DFT results

| crystal | symmetry | system | functional | remark | static permittivity |
|---|---|---|---|---|---|
| CuLa3O6 | #10 | - | DFT-r2SCAN | - | 18.4 |
| PdBaO3 | #12 | - | DFT-PBEsol | - | 18.6 |
| SnLi2Na2O4 | #12 | - | DFT-r2SCAN | - | 7.1 |
| RbSiH2 | #5 | - | r2SCAN+D3(BJ)-ATM | - | 5.3 |
| Mg2CaH6 | #123 | (110) biaxial strain, ε = +2.4% | DFT-PBEsol | - | 14.6 |
| MgO2 | Pa-3 | -1% biaxial strain in the (001) plane | DFT-r2SCAN | - | 6.2 |
| YInSc2N4 | #10 | - | N12 | doubtful | 60.1 |
| La2Se3S | #44 | - | DFT-r2SCAN | - | 15.4 |
| CdBeSeTe | #25 | - | DFT-r2SCAN | - | 10.1 |
| LiN3 | R-3m | - | DFT-PBEsol | - | 9.2 |
| InLuK2O4 | #10 | - | DFT-r2SCAN | - | 11.7 |
| GaSeS | #53 | - | DFT-PBEsol | doubtful: it relaxed to a cell whose proportions differ from the given one's by over 8% | 17.4 |
| BaTe | #194 | at 1.5 GPa | DFT-PBEsol | - | 12.8 |
| K3Ag3P2 | R-3m | on the lattice of K3Ag3As2 | DFT-r2SCAN | - | 13.8 |
| Be2Zn2SeS3 | Cm | - | DFT-r2SCAN | - | 8.1 |
| Al2CS | #115 | - | DFT-PBEsol | - | 10.8 |